{"formula": "YNi2Ga", "sg": "R-3m", "case": "(11-20) surface, 12.3 Å film", "xc": "r2SCAN", "density of states within about 0.2 eV of the Fermi level [states/eV per atom]": 0.683}
{"formula": "Pb2Cd2SnSe5", "sg": "R-3m", "case": "(100) surface, 10.7 Å film", "xc": "HSEsol", "computed smallest direct gap [eV]": 0.687}
{"formula": "VW8", "sg": "I4/mmm, No. 139", "xc": "HSEsol", "computed band gap [eV]": 0.00}
{"formula": "cubic perovskite BaNbO3", "xc": "HSE06", "remark": "doubtful: the k-mesh, or the interpolation on it, may be too coarse", "density of states within about 0.4 eV of the Fermi level [states/eV per atom]": 0.254}
{"formula": "SrZnOTe", "sg": "P6_3mc, No. 186", "case": "(11-20)-oriented surface, 10.4 Å thin film", "xc": "HSE06", "mean distance to the nearest neighbour [Å]": 2.171, "distance between the film's outermost nuclei [Å]": 9.095, "shortest distance between two atoms [Å]": 1.833}
{"formula": "RuIr2NiAl4", "sg": "P4mm", "case": "Cu substituting for Ir (14-fold site), 1 in 8", "xc": "AM05", "density of states within about 0.4 eV of the Fermi level [states/eV per atom]": 0.325}
{"formula": "Hg3ZnSe4", "sg": "I-42m", "case": "Tl substituting for Hg (site 2 of 2), 1 in 12", "xc": "PET-OMat-S (machine-learned potential)", "substitution energy [eV]": 0.08}
{"formula": "Mg4Co", "sg": "C2/c", "case": "(001) surface, 15.6 Å film", "xc": "r2SCAN", "magnetic moment [μB per atom]": 0.22}
{"formula": "SnS2", "sg": "R-3m", "case": "Y substituting for Sn (site 1 of 2), 1 in 12", "xc": "HSEsol", "computed widest gap near the Fermi level [eV]": 1.860, "computed gap between filled and empty levels [eV]": 0.000, "experiment": "undoped SnS2 (berndtite, P-3m1): band gap = 2.1 eV"}
{"formula": "YNbAsO", "sg": "P4/nmm, No. 129", "case": "(1 0 0)-oriented surface, 3.9 Å thin film", "xc": "PBEsol", "surface energy [J/m²]": 1.44}
{"formula": "Pb2Sn3HgTe6", "sg": "P-1, No. 2", "case": "neutral Sn antisite on the Te site (next to 2 Hg, 1 Pb and 3 Sn), 36-atom host supercell, chemical potentials taken from the elemental phases", "xc": "HSE06", "remark": "doubtful: it includes the strain energy of another functional's geometry", "formation energy [eV]": 0.89}
{"formula": "TaNi2Al3", "sg": "P4/mmm", "case": "(110) surface, 4.0 Å film", "xc": "WC", "remark": "doubtful: it includes the strain energy of another functional's geometry", "surface energy [J/m²]": 2.10}